Computed values

We ran DFT-r2SCAN on the MnFe2Ni (110) surface in P4mm, tetragonal (6.9-Å-thick slab) and found that its density of electronic states g(E) within roughly 0.2 eV on either side of the Fermi level is 0.734 states/eV per atom, its degree of spin polarisation around EF is -53.09 % and its maximum local spin moment is 3.881 μ_B.
We ran SG4 on Na2ScSbSe2S2 in P2/m, monoclinic and found that its longitudinal acoustic velocity (polycrystalline average) is 4.572 km/s, its transverse wave speed cT in a polycrystalline solid is 2.672 km/s and its Debye characteristic temperature from elastic data is 312.8 K.
When the beta-Sr2GeN2 (110) surface (9.7-Å-thick slab) is calculated with PET-OMAD-S (machine-learned potential), the surface energy γ is 0.8 J m⁻².
We ran DFT-PBEsol on SnGe3S2Se2 in R3m and found that its lowest q = 0 optical phonon frequency ν_opt (minus sign if imaginary) is 49.71 cm^-1.
We ran MACE-MPA-0 (machine-learned potential) on P_C in UB2C in R-3m, rhombohedral (1 of 6 replaced) and found that its substitutional energy is 1.5 eV.
We ran DFT-r2SCAN on C_N (site 2 of 8) in ScInN2 in R3m, rhombohedral (1 of 24 replaced) and found that its substitutional energy is 4.1 eV.
We ran DFT-PBEsol on Va_Au (q = 0) in Au2Cu3Zn3 in Pmmm, orthorhombic (32-atom host supercell) and found that its density of electronic states g(E) within roughly 0.4 eV on either side of the Fermi level is 0.293 states/eV per atom.
When Sn_Ga in CsGaS3 in P21/c, monoclinic (1 of 8 replaced) is calculated with DFT-HSE06 (remark: doubtful: it includes the strain energy of another functional's geometry), the substitutional energy is 2.2 eV.
When HfTi2Te6 in P-31c is calculated with MS-B86bl (remark: doubtful: it includes the strain energy of another functional's geometry), the formation enthalpy is -0.8 eV/atom.
When an ultrathin sheet of ZrP2O6F2 in P-3m1, trigonal (1 layer thick) is calculated with DFT (LDA), the electron affinity is 4.0 eV.
We ran GW (G0W0@r2SCAN) on ScSeCl in Pmmn, orthorhombic and found that its theoretical Eg is 2.9 eV.
We ran HSEsol on Rh_Pt (q = 0) in Sc2Rh4Pt2B in I4/mmm, tetragonal (36-atom host supercell) and found that its density of electronic states g(E) within roughly 0.4 eV on either side of the Fermi level is 0.521 states/eV per atom.
When a sheet of Ti3VTe8 in R-3m (2 layers) is calculated with PBEsol+DMFT, the maximum PM-phase persistent d-shell moment is 1.713 μ_B, the largest equal-time local magnetic moment of any d shell is 2.399 μ_B and the quasiparticle mass enhancement is 2.388.
When the MgCd4Se2Te3 (11-20) surface in R3m, rhombohedral (6.7-Å-thick slab) is calculated with DFT-PBEsol, the valence band maximum below the vacuum level is 5.5 eV.
When Va_Ge (q = 0) (site 2 of 2) in TiGe3O8 in P2/m, monoclinic (48-atom host supercell) is calculated with DFT-HSE06, the mean radial displacement of the defect's first coordination shell (positive outward) is 0.096 Å and the maximum change in position of a host atom is 0.125 Å.
When TiPd2Zn3 in P4mm, tetragonal is calculated with BEEF-vdW, the density of electronic states g(E) within roughly 0.2 eV on either side of the Fermi level is 0.537 states/eV per atom, the degree of spin polarisation around EF is -7.80 % and the maximum local spin moment is 0.412 μ_B.
We ran DFT-PBEsol on Ga substituting for Si in YRh4Si2 in P42/mnm (1 in 8) and found that its substitutional energy is 1.0 eV.
We ran HSEsol on Re substituting for Al (next to 1 N) in Al6C3N2 in R-3m (1 in 24) (remark: doubtful: the result may have an error that comes from the set-up or the analysis) and found that its maximum local spin moment is 0.054 μ_B.
We ran DFT-PBEsol on Sr_Ba in Ba2Pd3Ga4Sn in C222, orthorhombic (1 of 6 replaced) and found that its density of electronic states g(E) within roughly 0.4 eV on either side of the Fermi level is 0.502 states/eV per atom.
When AlGaSiO5 in Cmc21, orthorhombic is calculated with MACE-MPA-0 (machine-learned potential), the volume per atom is 10 Å³/atom.
When H_i (q = 0) in CdSnSe2 in P-1, triclinic (24-atom cell, chemical potentials of the pure elements) is calculated with PBEsol+D3(BJ) (remark: doubtful: it includes the strain energy of another functional's geometry), the energy of formation is 1.0 eV.
We ran r2SCAN+rVV10 on MnRhNiGa in F-43m, cubic (remark: doubtful: it includes the strain energy of another functional's geometry) and found that its formation enthalpy is -0.5 eV/atom.
When Ti5Se8 in C2/m, monoclinic is calculated with GFN1-xTB (tight binding) (remark: doubtful: it relaxed to a cell whose proportions differ from the given one's by over 8%), the density of electronic states g(E) within roughly 0.4 eV on either side of the Fermi level is 2.515 states/eV per atom.
We ran PET-OMat-S (machine-learned potential) on the Ru5PdGa6 (001) surface in Immm, orthorhombic (6.4-Å-thick slab) and found that its surface energy γ is 1.6 J m⁻².
When the Cs5CuBi2 (11-20) surface in R-3m, rhombohedral (16.1-Å-thick slab) is calculated with rev-vdW-DF2 (remark: doubtful: it includes the strain energy of another functional's geometry), the surface energy γ is 0.3 J m⁻².
When Cs2CdPbO4 in P2/m, monoclinic is calculated with BLYP (remark: doubtful: it includes the strain energy of another functional's geometry), the formation enthalpy is -1.0 eV/atom.
We ran DFT-HSE06 on Al substituting for In (site 2 of 3) in In3B3P5As in P3m1 (1 in 9) and found that its density of electronic states g(E) within roughly 0.4 eV on either side of the Fermi level is 0.028 states/eV per atom.
When the (001) surface of MnGa12 in Im-3 (7.5 Å film) is calculated with DFT-r2SCAN (remark: doubtful), the surface energy γ is 0.6 J m⁻².
When Ca2CdO3 in P-3m1, trigonal is calculated with DFT-PBEsol, the lowest photon energy hν with α ≥ 10 μm⁻¹ is 3.629 eV, the reflectance R at λ = 589 nm is 14.62 %, the refractive index at 589 nm is 2.238, the imaginary part of the refractive index at 589 nm is 0.000, the refractive index at 193 nm is 2.129 and the imaginary part of the refractive index at 193 nm is 0.900.
When Se_Te (next to 4 Hg) in Mg3Hg2ZnTe6 in P3m1, trigonal (1 of 18 replaced) is calculated with vdW-DF2, the theoretical widest gap in the density of states around EF is 0.352 eV and the theoretical HOMO-LUMO gap is 0.352 eV.
We ran optPBE-vdW on Cl_Se in Pd5HgSe in P4/mmm, tetragonal (1 of 4 replaced) and found that its density of electronic states g(E) within roughly 0.4 eV on either side of the Fermi level is 0.476 states/eV per atom.
We ran DFT-PBEsol on Y_Gd (15-fold site) in Gd2Ni12As7 in P-6, hexagonal (1 of 4 replaced) and found that its substitutional energy is 0.0 eV.